Hf2FeSi2 in Immm
functional: SevenNet-0 (machine-learned potential)
bulk modulus B: 167 GPa

Y2Pt3PdCd2 in P3m1
functional: PET-OMAD-S (machine-learned potential)
bulk modulus B: 122 GPa

Mn6Pt2Fe in C2/m
functional: MACE-MPA-0 (machine-learned potential)
remark: not the ground state
bulk modulus B: 114 GPa

TaLaP2 in R-3m
functional: DFT-r2SCAN
bulk modulus B: 124 GPa

Sn3CuAg2 in R-3c
functional: DFT-HSE06
bulk modulus B: 69 GPa

Pt3CoY2Si4 in P-4m2
functional: DFT-PBEsol
bulk modulus B: 166 GPa

In4Ir in Im-3m
functional: PET-OMat-S (machine-learned potential)
bulk modulus B: 65 GPa

Nb3W2Ta3 in Imm2
functional: PET-OMat-S (machine-learned potential)
bulk modulus B: 201 GPa

Pd5Re3 in Cmmm
functional: MACE-MPA-0 (machine-learned potential)
bulk modulus B: 232 GPa

Co2MnPd in P4/nmm
functional: DFT-PBEsol
bulk modulus B: 191 GPa

Ni4IrRuSi6 in Pmm2
functional: DFT-PBEsol
bulk modulus B: 211 GPa

Cs4Au2PBi in Amm2
functional: DFT-r2SCAN
bulk modulus B: 16 GPa